Simulation summary

| formula | space group | system | method | remark | result |
|---|---|---|---|---|---|
| hexagonal Ga1 N2 Ti3 | #194 | - | OFR2 | - | electronic DOS in a window of about ±0.4 eV centered on the Fermi energy 0.487 states/eV per atom |
| CdSiPAs | Cc | - | HSE06 | - | V/N 22.5 Å³ per atom |
| monoclinic Ag8 Ti1 Zr1 | #12 | - | optB86b-vdW | doubtful: it includes the strain energy of another functional's geometry | ΔE$_{f}$ -0.01 eV per atom |
| monoclinic Al5 Co1 Cu4 | #12 | - | SevenNet-0 (machine-learned potential) | without LO-TO splitting | highest Γ-point phonon frequency 345 cm^-1 |
| monoclinic Bi1 In1 Pd2 Sb1 | #12 | - | SOGGA | - | V/N 21.9 Å³ per atom |
| trigonal Ag1 Cd1 Na1 Se2 | #156 | (11$\bar{2}$0)-oriented surface, 8.7 Å thin film | HSE06 | - | calculated energy gap 2.11 eV |
| tetragonal Ti1 V2 | #139 | - | MEAM (force field) | doubtful: it relaxed to a cell whose proportions differ from the given one's by over 8% | C$_{44}$ 105.5 GPa; polycrystalline Poisson's ratio ν (Hill average) 0.256; longitudinal sound speed in the polycrystalline material 7.169 km s⁻¹; S-wave velocity of the polycrystalline material 4.106 km s⁻¹; θ$_{D}$ from the mean sound velocity 548.2 K |
| trigonal Br6 Co1 Cs2 Sc1 | #164 | (10$\bar{1}$0)-oriented surface, 13.1 Å thin film | LDA | - | IP 3.25 eV |
| tetragonal Ga2 In6 Sr1 | #123 | - | r2SCAN | - | electronic DOS in a window of about ±0.4 eV centered on the Fermi energy 0.404 states/eV per atom |
| Ni4S | - | (001) film, about 10 Å thick | r2SCAN | - | electronic DOS in a window of about ±0.2 eV centered on the Fermi energy 1.097 states/eV per atom |
| Ag2SnS2Se | Cmc21 | - | PET-OMAD-S (machine-learned potential) | - | V/N 24.7 Å³ per atom |
| orthorhombic Ag1 La2 Pd4 Sb3 | #21 | - | HISS | - | electronic DOS in a window of about ±0.4 eV centered on the Fermi energy 0.270 states/eV per atom |